Q: What does WC give for a sheet of CdMnCl$_{4}$?
A: The largest spin moment on one atom is 4.375 μB.

Task: estimate the DFT-PBE result for the neutral Ga vacancy (site 3 of 3) in ordered Ga$_{0.5}$Al$_{0.5}$N [P3m1] (48-atom cell).
Answer: largest spin moment on one atom 0.426 μB

Task: estimate the HSEsol result for a sheet of CoC$_{2}$N$_{2}$S$_{2}$ [C2/m] (2 layers).
Answer: largest spin moment on one atom 0.888 μB

Q: What does PBE0 give for a neutral P vacancy (next to 1 Al and 3 Ga) in GaAlP2 [P3m1] (36-atom cell)?
A: The largest spin moment on one atom is 0.156 μB.

Q: What does DFT-PBEsol give for A-type gadolinium oxide?
A: The largest spin moment on one atom is 6.878 μB.

Q: What does HSEsol give for CoNiBr$_{4}$ [C2/m]?
A: The largest spin moment on one atom is 2.606 μB.

Q: What does DFT-PBEsol give for DyNiSb [F-43m]?
A: The largest spin moment on one atom is 4.800 μB.

Q: What does DFT-PBEsol give for W substituting for Nb in KLi$_{4}$NbO$_{5}$ [P$\bar{1}$] (1 in 4) (remark: doubtful)?
A: The largest spin moment on one atom is 0.349 μB.

Q: What does DFT-PBE give for Nb substituting for Hf in HfGeO4 [I41/a] (1 in 4) (remark: doubtful)?
A: The largest spin moment on one atom is 0.754 μB.

Q: What does DFT (LDA) give for Sr$_{2}$ZrMnO$_{6}$ [P4/mmm]?
A: The largest spin moment on one atom is 2.593 μB.

Task: estimate the DFT (LDA) result for a neutral Te vacancy in tellurium-I (under +1% of biaxial strain in the (0001) plane, 27-atom cell).
Answer: largest spin moment on one atom 0.000 μB

Q: What does WC give for Co$_{3}$Al$_{2}$GeO$_{8}$ [Imm2]?
A: The largest spin moment on one atom is 2.357 μB.